According to mBJ, Cl2 F2 In1 Rb1 (P4/mmm) has a median energy of the optical transitions of 13.04 eV.

According to DFT-LDA, Cl6 In1 Na1 Rb2 (Fm-3m) has a median energy of the optical transitions of 9.084 eV.

According to r2SCAN meta-GGA, Hg1 Na2 Te2 (I4/mmm) has a median energy of the optical transitions of 4.574 eV.

At the DFT (PBEsol) level, Li1 P1 Sr1 (P63/mmc) (constrained to the LiSrAs lattice) shows a median energy of the optical transitions of 3.336 eV.

According to DFT (PBEsol), Cu1 K2 Rb1 Se2 (I4/mmm) has a median energy of the optical transitions of 4.962 eV.

According to DFT (PBEsol), O8 Si1 Sn6 (F-43m) has a median energy of the optical transitions of 4.660 eV, a Poisson's ratio (Hill average) of 0.286, a longitudinal speed of sound in a polycrystal of 3.668 km/s, a transverse speed of sound in a polycrystal of 2.007 km/s and an elastic Debye temperature of 253.6 K.

According to MN15-L, SrMg2Bi2 (I4/mmm) has a median energy of the optical transitions of 2.522 eV.

According to HSE06+BSE, Cs1 Mg1 Rb1 Se2 (I-4m2) has a median energy of the optical transitions of 4.426 eV.

According to r2SCAN meta-GGA, Cd1 Na2 O1 Te1 (P4/mmm) has a median energy of the optical transitions of 4.090 eV.

At the DFT (PBEsol) level, PbBiO2I (I4mm) shows a median energy of the optical transitions of 4.878 eV.

According to HLE17, 1T-SnSe2 has a median energy of the optical transitions of 4.153 eV.

According to revTPSS, Al1 Cl6 Na1 Rb2 (Fm-3m) has a median energy of the optical transitions of 10.21 eV.